First-principles data

[PBEsol ΔSCF on r²SCAN+rVV10 geometries] am-HfO2 with a surface F concentration of 6.7 at./nm², surface Hf atom (bonded to 5 O and F, and to O of the adsorbate; 3.3 Å below the adsorbate-free surface's top heavy atom) beside intact adsorbed acetylacetone (enol), at a coverage of 0.84/nm² (remark: its lab check passed, but had no case like this; one small patch, and a learned potential made the glass; the surface is metastable, as it has a lower form; its calibration, in a metal, may not carry over; less sure for a transition metal in a compound): core-level Hf 4f7/2 binding energy (from the vacuum level of the adsorbate-free surface, calibrated to one measured line) = 22.19 eV